At the r²SCAN level, Ni4Cu3Ge in Pmma, no. 51 shows a hyperbolic window width of 0.00 eV and a mean ε2 over 800–2500 nm (interband only, no Drude term) of 45.